HSE06 ΔSCF on r2SCAN+rVV10 geometries predicts that a Ga atom (bonded to 3 C, and to F of the surface) of intact adsorbed GaMe3 on AlN(0001) surface with three F atoms per four surface Al atoms (θ = 1.00 nm⁻²) (remark: its lab check passed, but had no case like this; the slab has an unscreened polarization field; the slab's own field lowers the top's lines by roughly 0.55 eV against the substrate's; its calibration, in a metal, may not carry over; at best metastable, as a reacted form is lower; a bond of the surface opens) has a core-level Ga 2p3/2 binding energy (from the vacuum level of the adsorbate-free surface, calibrated to one measured line) of 1123.82 eV.

r2SCAN ΔSCF on r2SCAN+rVV10 geometries predicts that a surface Ga atom (bonded to 5 O; 1.8 Å below the adsorbate-free surface's top heavy atom) beside reacted SiH2Cl2 (split into SiH2 (on O) and 2 × Cl (on Ga)) on bare β-Ga2O3(010) (coverage 0.73 per nm²) (remark: its lab check passed, but had no case like this; the surface is metastable, as it has a lower form; its calibration, in a metal, may not carry over; other products may be lower) has a core-level Ga 2p3/2 binding energy (from the vacuum level of the adsorbate-free surface, calibrated to one measured line) of 1123.82 eV.

PBEsol ΔSCF on r2SCAN+rVV10 geometries predicts that a Ga atom (in C2H6Ga; bonded to 2 C, and to 2 O of the surface) of the adsorbed product of the step O-H* + GaMe3 → O-GaMe2* + CH4 on hydroxylated m-HfO2(-111) termination (per nm²: 2.3 terminal OH, 2.3 μ-OH, 2.3 H2O) (θ = 0.76 nm⁻²) (remark: its lab check passed, but had no case like this; its calibration, in a metal, may not carry over; the product may have lower forms) has a core-level Ga 2p3/2 binding energy (from the vacuum level of the adsorbate-free surface, calibrated to one measured line) of 1121.68 eV.

RPBE ΔSCF on r2SCAN+rVV10 geometries predicts that a Ga atom (in C4H10Ga; bonded to 2 C, and to 3 Al of the surface) of reacted GaEt3 (split into C4H10Ga (on Al) and C2H5 (on Al)) on bare Al(111) surface (θ = 0.91 nm⁻²) (remark: its lab check passed, but had no case like this; its calibration, in a metal, may not carry over; other products may be lower) has a core-level Ga 2p3/2 binding energy (from the Fermi level, calibrated to one measured line) of 1116.11 eV.

HSE06 ΔSCF on r2SCAN+rVV10 geometries gives a surface Ga atom (bonded to 3 N, and to F of the adsorbate; 0.1 Å below the adsorbate-free surface's top heavy atom; Ga-N 1.89 to 1.99 Å, Ga-adsorbate F 1.92 Å) beside intact adsorbed WF6 on pristine GaN (10-10) facet (θ = 1.01 nm⁻²) (remark: its lab check passed, but had no case like this; partly dissociated, with a bond stretched by over 18%; its calibration, in a metal, may not carry over) a core-level Ga 2p3/2 binding energy (from the vacuum level of the adsorbate-free surface, calibrated to one measured line) of 1122.84 eV.

HSE06 ΔSCF on r2SCAN+rVV10 geometries gives a surface Ga atom (bonded to 4 O, and to O of the adsorbate; 2.2 Å below the adsorbate-free surface's top heavy atom) beside the adsorbed product of the step O-InCl2* + H2O → O-InCl(OH)* + HCl (earlier: InCl3 monomer binds at O-H and loses Cl as HCl) on amorphous InGaZnO4 bearing 6.9 OH groups per square nanometer (θ = 0.86 nm⁻²) (remark: its lab check passed, but had no case like this; one small patch, and a learned potential made the glass; the surface is metastable, as it has a lower form; its calibration, in a metal, may not carry over; the product may have lower forms) a core-level Ga 2p3/2 binding energy (from the vacuum level of the adsorbate-free surface, calibrated to one measured line) of 1121.87 eV.

r2SCAN ΔSCF on r2SCAN+rVV10 geometries gives a Ga atom (in C2H6GaO; bonded to O and C, and to 2 O of the surface) of the adsorbed product of the step O-GaEt2* + H2O → O-GaEt(OH)* + C2H6 (earlier: GaEt3 binds at O-H and loses Et as C2H6) on hydroxylated bixbyite In2O3(111), with 3.4 bridging OH per nm² (coverage 0.56 per nm²) (remark: its lab check passed, but had no case like this; its calibration, in a metal, may not carry over; the product may have lower forms) a core-level Ga 2p3/2 binding energy (from the vacuum level of the adsorbate-free surface, calibrated to one measured line) of 1121.46 eV.

HSE06 ΔSCF on r2SCAN+rVV10 geometries gives a surface Ga atom (bonded to 3 As, and to O of the adsorbate; 0.6 Å below the adsorbate-free surface's top heavy atom) beside intact adsorbed acetic acid on pristine In0.5Ga0.5As (110) facet (θ = 0.69 nm⁻²) (remark: its lab check passed, but had no case like this; the alloy is an ordered stand-in; its calibration, in a metal, may not carry over) a core-level Ga 2p3/2 binding energy (from the vacuum level of the adsorbate-free surface, calibrated to one measured line) of 1121.97 eV.

r2SCAN ΔSCF on r2SCAN+rVV10 geometries gives a surface Ga atom (bonded to 3 As, and to O of the adsorbate; 0.3 Å below the adsorbate-free surface's top heavy atom) beside intact adsorbed AlMe2(OiPr) on bare GaAs(110) (coverage 0.74 per nm²) (remark: its lab check passed, but had no case like this; its calibration, in a metal, may not carry over) a core-level Ga 2p3/2 binding energy (from the vacuum level of the adsorbate-free surface, calibrated to one measured line) of 1121.85 eV.

RPBE ΔSCF on r2SCAN+rVV10 geometries predicts that a Ga atom (bonded to 3 Cl, and to Ru of the surface) of intact adsorbed GaCl3 on Ru(0001) slab with H adatoms in threefold fcc sites at full monolayer coverage (θ = 0.99 nm⁻²) (remark: its lab check passed, but had no case like this; its calibration, in a metal, may not carry over) has a core-level Ga 2p3/2 binding energy (from the Fermi level, calibrated to one measured line) of 1116.72 eV.

HSE06 ΔSCF on r2SCAN+rVV10 geometries predicts that a Ga atom (in C2H6Ga; bonded to 2 C, and to Ge of the surface) of the adsorbed product of the step Ge-H* + GaMe3 → Ge-GaMe2* + CH4 on Ge(100)-(2×1), with one H on each dimer atom (coverage 0.78 per nm²) (remark: its lab check passed, but had no case like this; its calibration, in a metal, may not carry over; the product may have lower forms) has a core-level Ga 2p3/2 binding energy (from the vacuum level of the adsorbate-free surface, calibrated to one measured line) of 1121.80 eV.